Calculated properties

- α-cristobalite SiO2(101) surface with 4.9 single silanol groups per nm², band of the bend of OH bonded to Si (mixed with the Si-O stretch of OH bonded to Si; motion of the slab's own bonds; the lower in wavenumber of 2 such; 2 modes per cell) at the reacting site after the step O-SiMe3* + MoO2Cl2 → O-MoO2Cl* + SiMe3Cl (earlier: SiMe3(NMe2) binds at O-H and loses NMe2 as HNMe2), 1.6 nm² per periodic cell: DFT (PBEsol) (remark: such values missed their lab check in r2SCAN+rVV10; the product may have lower forms; less sure, as it couples to atoms that were held) harmonic wavenumber (intensity-weighted mean) 845 cm-1
- sapphire (Al2O3), Si–Ca defect pair (SiAl–CaAl), charge +2, spin 1, about C1 symmetry, nucleus: Al with 6 O at 1.80 to 2.15 Å, 5.86 Å from the atom with the most spin: r²SCAN on HSE06 geometries quadrupole coupling eQVzz/h of ²⁷Al -6.96 MHz, net spin on the atom (in its Voronoi cell) -0.005 electrons
- the aqueous cleavage of the Ti-N bond of TiF3-NHTi(OH)3 (a cluster model of the oxidised surface of a nitride of Ti) by OH⁻, 3 further explicit waters, etchant at 1 mol/L, hydrolysis: ωB97M-V/SMD//B3LYP-D4 (remark: this method missed its lab check; rough, as its top isn't a saddle; the metal has fewer neighbors than in many solids, so may react far more easily than its film; the metal may hold too few waters; ωB97M-V's barriers on metals are below measured ones; forms with a further bridge, which can be much lower, were left out) gas-phase electronic part of the Gibbs energy barrier at 25 °C -46.0 kJ/mol, continuum solvation part of the Gibbs energy barrier at 25 °C 79.7 kJ/mol, zero-point part of the Gibbs energy barrier at 25 °C -5.0 kJ/mol, thermal enthalpy part of the Gibbs energy barrier at 25 °C -0.4 kJ/mol, entropic (-TΔS) part of the Gibbs energy barrier at 25 °C -1.6 kJ/mol
- bare Co(0001), Cl atom (bonded to Ta) of intact adsorbed TaCl5, coverage 1.19 per nm²: RPBE ΔSCF on r²SCAN+rVV10 geometries (remark: its lab check passed, but had no case like this; a charge-transfer final state, so the main line may lie higher) core-level Cl 2p3/2 binding energy (from the Fermi level, calibrated to one measured line) 197.81 eV
- aqueous-phase acidic Si–Br hydrolysis with H3O⁺ in a Si(SiH3)3–Br cluster representing silicon after halogen etching, no extra explicit waters, [etchant] = 1 mol/L, direct path with no adduct formed: B3LYP-D4/C-PCM (remark: this method missed its lab check; with so few waters the barrier may be far off) Gibbs energy rise at 25 °C (between the two points that set ωB97M-V's barrier) 180.2 kJ/mol
- diamond-cubic Ge [Fd-3m, cubic], Sb–P defect pair (SbGe–PGe), total magnetic moment 1 μB for q = +1 and 0 μB for q = 0: HISS (remark: one charge is never the lowest (negative U); it has rearranged away from the named sites; the pair isn't bound at some charges; one vibration describes it poorly; such barriers missed their lab check, and real ones can be far lower) classical capture barrier from the configuration-coordinate curves (hole capture at charge 0) 0.03 eV
- CH4(ads) → CH3(ads) + H(ads) on Ru(10-15) with a preadsorbed CH3 density of 7.4 nm⁻², slab cell with a surface area of 1.35 nm²: harmonic transition-state theory on r²SCAN+rVV10//rev-vdW-DF2 (remark: the same calculation in rev-vdW-DF2 missed its lab check on clean surfaces' barriers) log10 of the forward rate constant in s⁻¹ (200 °C) 1.4, log10 of the forward rate constant in s⁻¹ (300 °C) 3.0, log10 of the forward rate constant in s⁻¹ (400 °C) 4.1, log10 of the backward rate constant in s⁻¹ (300 °C, per site at unit coverages) 8.8, log10 of the reaction probability per collision from the gas (300 °C, if the layer doesn't block it) -8.3
- Cl elimination from adsorbed SiH3Cl to adsorbed SiH3 on Si-terminated CoSi2(111) carrying 4.0 Cp/nm², slab cell with a surface area of 1.49 nm²: RPBE//rev-vdW-DF2 (remark: the layer has a lower arrangement that the search missed; a structure isn't fully relaxed; a lower path, on which other bonds change too, may exist; the barrier may be too low, as DFT didn't follow the whole path; the reactant is unbound in this method, so this means little) activation barrier from the adsorbed reactant 2.08 eV
- cubic GaAs, Sb-on-Ga substitution (SbGa), energetically preferred configuration in each charge state: DD-r²SCAN isotropic principal value of the elastic dipole (positive if it expands the crystal) (charge +1, Fermi level at the valence band top) 8.6 eV
- 4H-SiC, vanadium-on-Si substitution next to a Mg-on-Si substitution, 4H polytype, charge -1, on the Si site with 4 C at 1.88 to 1.89 Å and the Si site with 4 C at 1.89 to 1.90 Å, atom: Mg with 4 C at 2.07 to 2.14 Å, part of the defect: HSE06 ΔSCF on r²SCAN geometries (remark: such values missed their lab check, which had only other elements; the frozen core may make Mg's shifts 10 to 20% too large) core-level Mg 2p binding-energy shift (relative to Mg on Si's site at charge -2) 0.71 eV
- first transition structure for aqueous HF scission of the Si-Si bond of the silicon cluster model SiF3-Si(OH)3, 3 further explicit waters, etchant at 1 mol/L, associative path; at this point: Si-F forms, Si-O forms and H transfer: ωB97M-V/SMD//B3LYP-D4 Si-Si Wiberg bond order (bond to the leaving group) 0.81, intrinsic atomic orbital charge on the central Si 1.55 e, intrinsic atomic orbital charge on the leaving Si 1.47 e
- bare Ni(111), etch step HCl(g) → Cl (on 3 Ni) + H (on 3 Ni) (HCl breaking its H-Cl bond), 0.83 nm² cell: r²SCAN+rVV10 zero-point correction to the reaction energy (from the separated reactants to the product) 0.03 eV
- hydrogen-covered (100) face of Si0.5Ge0.5 (2×1 phase, one H bound to each dimer atom), band of the skeletal bend at N bonded to two C and Hf (mixed with the skeletal bend at Hf bonded to three N and Si; 3 modes per cell) at the reacting site after the step Si-H* + Hf(NEtMe)4 → Si-Hf(NEtMe)3* + HNEtMe, 1.2 nm² per periodic cell: DFT (PBEsol) (remark: not checked against measurements; one random arrangement of the alloy; the product may have lower forms) infrared intensity (per cell, field normal to the surface) 10 km/mol
- Fe_Mo–V_Te complex in free-standing monolayer 2H-MoTe2: dielectric-dependent range-separated hybrid r²SCAN (remark: the defect holds the carrier little better than the perfect sheet does; a charge is only barely stable; such values missed their lab check) transition level above valence band (-1/-2) 1.81 eV, transition level below conduction band (-1/-2) 0.10 eV, transition level relative to the vacuum level (-1/-2) -3.59 eV
- the reaction HCHO* → HCO* + H* on Mo(110) precovered with 1.8 CH2CHCHCH2 per nm², 1.12 nm² cell: harmonic transition-state theory on optB88-vdW//rev-vdW-DF2 (remark: the same calculation in rev-vdW-DF2 missed its lab check on clean surfaces' barriers; the layer has a lower arrangement that the search missed) log10 of the forward rate constant in s⁻¹ (200 °C) 9.7, log10 of the forward rate constant in s⁻¹ (300 °C) 10.3, log10 of the forward rate constant in s⁻¹ (400 °C) 10.8, log10 of the backward rate constant in s⁻¹ (300 °C, per site at unit coverages) 4.9
- polar orthorhombic (Pca21) HfO2 with Ce on 6.25% of the cation sites, (001) film at +1% biaxial strain, one quasi-random Hf30Ce2O64 cell, uniform polarization reversal with the polar and spacer layers swapping roles: HSE06 on r²SCAN+rVV10 geometries (remark: not checked against measurements; probably an upper bound) switching barrier 71.1 meV per formula unit
- Pca2_1 ZrO2 (001) slab in vacuum (6 cation layers), polar axis ∥ c, per 1×2 cell of 53 Å²: 2 OH⁻ on the positive face, 2 H⁺ on the negative face, 2 Dy-for-Zr substitutions, 1 O vacancy, with Dy in the surface cation layer at the negative end of the polarization: r²SCAN+rVV10 (remark: not checked against measurements) solution energy (taking up bixbyite Dy2O3 and giving off monoclinic ZrO2) -0.355 eV per Dy
- C in-diffusion at MnP-type RhSi(011) terminated by Si, axis setting b < a < c, 1.3 C atoms nm⁻², from the most stable adsorption site to that in the 0–2.15 Å depth window: r²SCAN+rVV10 + harmonic transition-state theory on rescaled rev-vdW-DF2 geometries and vibrations (remark: not checked against measurements; a lower route may have been missed) log10 of the rate constant in s⁻¹ (200 °C) -6.3, log10 of the rate constant in s⁻¹ (300 °C) -2.9, log10 of the rate constant in s⁻¹ (400 °C) -0.5
- NH2/H-terminated AlN(10-10) (one NH2 per surface Al, one H per surface N), reaction N-AlCl2* + NH2 → N-AlCl(NH2)* + Cl (ligand's substitution by a radical; following N-H* + AlCl3 → N-AlCl2* + HCl; the grafted Al is bonded to one N and two NH2 of the surface), A_cell = 0.93 nm²: r²SCAN+rVV10 highest occupied level of the slab (before the step, relative to vacuum) -6.15 eV, lowest unoccupied level of the slab (before the step, relative to vacuum) -2.15 eV, change in the cell's outward dipole (at the transition state, from the surface before the step) 0.48 e Å
- baddeleyite-type HfO2, Sr–N defect pair (SrHf–NO), q = +2, S = 1/2, 3-fold coordinated O site with a mean Hf–O distance of 2.08 Å, approximate C1 symmetry: DD-PBE0 on HSE06 geometries net spin on all the Hf atoms 0.02 electrons, net spin on all the N atoms 0.68 electrons, net spin on all the O atoms 0.30 electrons, net spin on all the Sr atoms 0.00 electrons
- bare C54-TiSi2(001), Cl atom (bonded to Ti of the surface; one of 3 alike) of reacted WCl6 (split into Cl3W (on Si and Ti) and 3 × Cl (on Ti)), coverage 0.64 per nm²: RPBE ΔSCF on r²SCAN+rVV10 geometries (remark: not checked against measurements; the thin slab distorts; the surface is metastable, as it has a lower form; other products may be lower) core-level Cl 2p3/2 binding-energy shift (relative to Cl bonded to W in gaseous WCl6, after adding the adsorbate-free surface's work function) -4.03 eV
- vacuum-separated ZrO2 (-111) slab containing 6 cation layers and constructed from the monoclinic structure (space group P21/c), with 2 H2O taken up on each face, doped with 1 Ge for Zr per 44 Å² cell, dopants in the outermost cation layer: r²SCAN+rVV10 (remark: not checked against measurements; sensitive to the arrangement of H; the k-mesh can miss a band edge) ionisation energy (face near the dopants) 6.19 eV, ionisation energy (far face) 6.62 eV, electron affinity (face near the dopants) 1.94 eV, electron affinity (far face) 2.36 eV, calculated band gap (counting any surface states) 4.26 eV
- amorphous gallium-zinc oxide (5:1 Ga:Zn), Ga atom (bonded to 4 O at 1.83 to 1.89 Å), quenched sample no. 5, free of defects: r2SCAN meta-GGA (remark: such values missed their lab check; a learned potential made the glass) quadrupole coupling C_Q of ⁷¹Ga 10.1 MHz, field-gradient asymmetry η 0.80
- Li-Hf co-doped h-BN-like AlN (4.17% Li, 8.33% Hf of cation sites), constrained to be planar, zero stress, one Al42Hf4Li2N48 special quasirandom structure (SQS): DFT-LDA (remark: not checked against measurements) energy relative to the wurtzite phase 116.2 meV per formula unit